Simulation summary

| Formula | Symmetry | System | Functional | Remark | Result |
|---|---|---|---|---|---|
| β-Si3N4(0001) with 6.0 × 10¹⁴ cm⁻² OH and 6.0 × 10¹⁴ cm⁻² NH | - | tetrakis(tert-butoxo)hafnium adsorbed, 1.50 nm² supercell, gas pressure 10 Pa | transition-state theory on r2SCAN+rVV10 | not checked against measurements; the slab has a lower form | log10 of the equilibrium fractional coverage of the molecular (non-dissociated) precursor state at 250 °C, ignoring its reactions -7.8 |
| bromine–iodine neutral-atom pair in isolation | - | lowest electronic state found, unrestricted calculation | scalar-relativistic r2SCAN | - | excess of α over β electrons at an interatomic distance of 1.3 Å 0.00; excess of α over β electrons at an interatomic distance of 1.4 Å 0.00; excess of α over β electrons at an interatomic distance of 1.5 Å 0.00; excess of α over β electrons at an interatomic distance of 1.6 Å 0.00; excess of α over β electrons at an interatomic distance of 1.8 Å 0.00; excess of α over β electrons at an interatomic distance of 2 Å 0.00 |
| tellurium–thallium neutral-atom pair in isolation | - | lowest electronic state found, positive when Tl carries the partial positive charge | scalar-relativistic r2SCAN | - | dipole moment at a separation of 0.4 Å -2.44 D; dipole moment at a separation of 0.45 Å 0.10 D; dipole moment at a separation of 0.5 Å 0.11 D; dipole moment at a separation of 0.6 Å -0.63 D; dipole moment at a separation of 0.7 Å -1.17 D; dipole moment at a separation of 0.8 Å -0.14 D |
| O monovacancy close to the am-Al2O3/beta-Ga2O3(-201) heterointerface | - | 1.1 Å into the β-Ga2O3 from interface 1, total charge +1, reaction: H in the O vacancy → the vacancy + H on a nearby anion | HSE06 + transition-state theory with a kT/h prefactor | one path at one site in one model; the products have a lower arrangement; not checked against measurements | log10 k_−1 (k_−1 in s⁻¹, reverse step, ZPE-corrected) at 125 °C 9.9; log10 k_−1 (k_−1 in s⁻¹, reverse step, ZPE-corrected) at 400 °C 11.4 |
| methylated amorphous SiO2 (a model of SiOCH), with 2.8 Si-CH3 and 1.4 OH per nm² | - | reaction [C2H3O2]* + Ru(tmm)(CO)3 → [C2H3O2]Ru(tmm)(CO)2* + CO (Ru(tmm)(CO)3 = tricarbonyl(trimethylenemethane)ruthenium) at a full inhibitor layer of acetic acid (bound by AcOH + OH* → C2H3O2* + H2O; 0.7 per nm²), 1.45 nm² cell, gas at 10 Pa | transition-state theory on r2SCAN+rVV10 | not checked against measurements; an unconfirmed saddle; one patch of a glass that a learned potential made; the slab may have a lower form; with estimated vibrations | log10 of the forward prefactor in s⁻¹ at 250 °C, with the adsorbed state as the initial state 13.1; log10(k/s⁻¹) from the adsorbed state at 250 °C -7.0 |
| dissociative electron ionisation of an isolated SiH2(AsH3) molecule giving neutral SiH(AsH3), H⁺ and 2 outgoing electrons | - | - | CCSD(T)//ωB97X-D3(BJ) | not checked against measurements | thermochemical onset at 0 K 16.81 eV |
| dinickel silicide | Pnma | F in an interstitial position (F_i), at 1 bar F2, assuming no compound formation | r2SCAN+rVV10 on rescaled r2SCAN geometries | not checked against measurements | base-10 logarithm of the solid solubility of fluorine at 100 °C in atoms per matrix atom -18.7; base-10 logarithm of the solid solubility of fluorine at 400 °C in atoms per matrix atom -12.3; base-10 logarithm of the solid solubility of fluorine at 800 °C in atoms per matrix atom -9.3 |
| F_O defect in a-In-Ga-Zn-O with a cation ratio of In:Ga:Zn = 3:1:2 | - | O site, originally CN = 4 with r(O–In) = 2.08, 2.16, 2.20, 2.28 Å | HSE06 (relaxed in HSE06) | a learned potential made the glass; not checked against measurements; one site in one model | energy change on filling the oxygen vacancy from ½F2 (charge 0 before and +1 after, Fermi level at the conduction band edge, negative if favourable) -3.94 eV; energy change on filling the oxygen vacancy from ½F2 (charge +2 before and +1 after, Fermi level at the conduction band edge, negative if favourable) -4.65 eV |
| P42/nmc-phase ZrO2 whose cation sites are 6.25% Co and whose O sites are 3.12% vacant, the vacancies compensating the dopant | - | zero stress, one Zr30Co2O62 special quasirandom structure (SQS) | r2SCAN+rVV10 | - | volume per cation 33.32 Å3; total magnetic moment of the cell (spin only, ferromagnetic initialization) 6 μ_B |
| reaction SiN(CH3)2* → N(CH3)2* + Si* on Si-terminated C54-TiSi2(111) | - | - | harmonic transition-state theory on r2SCAN+rVV10//rev-vdW-DF2 | the same calculation in rev-vdW-DF2 missed its lab check on barriers; the surface itself rearranges | log₁₀ of the forward rate constant kf (s⁻¹) at 200 °C 7.4; log₁₀ of the forward rate constant kf (s⁻¹) at 300 °C 8.2; log₁₀ of the forward rate constant kf (s⁻¹) at 400 °C 8.8; log10 of the reverse rate coefficient in s⁻¹ per surface site at 300 °C, for unit coverages of the reacting species 7.4 |
| vanadium–cobalt neutral-atom pair in isolation | - | lowest-energy state found, with respect to the isolated atoms | scalar-relativistic CCSD(T) | not checked against measurements | interatomic potential energy U(r) at r = 1.8 Å 0.064 eV |
| Co(CO) adsorbed on Si-terminated CoSi2(111) precovered with 8.1 O per nm² | - | 1.12 nm² cell | r2SCAN+rVV10//rev-vdW-DF2 | the same calculation in rev-vdW-DF2 missed its lab check on clean surfaces; the surface itself rearranges; the layer rearranges into a lower form than its reference; an adsorbed state may be short-lived; the layer has a lower arrangement that the search missed; the search may have missed a lower arrangement of the layer; may include a further rebuilding of the surface | reaction energy to form it from solid cobalt and gaseous CH4, H2O and H2 1.07 eV; change in adsorption energy relative to the clean surface (positive = weaker binding) 0.23 eV |